{"formula": "reaction Ru(acac)2(CO)2(g) + 2 CH3OH(g) → Ru(s) + 9/2 C2H4(g) + 3 CO2(g) + 2 HCHO(g)", "case": "acac: acetylacetonate", "xc": "ωB97M-V with measured sublimation enthalpies", "remark": "this method missed its lab check", "heat of reaction at 298 K (ΔH) [eV]": 3.37}
{"formula": "Mo(s) formation from Mo(CH2CHCHCH2)3(g) and 12 H2O(g) with 12 CO(g) and 21 H2(g) as by-products", "xc": "CCSD(T) with measured sublimation enthalpies", "heat of reaction at 298 K (ΔH) [eV]": 12.57}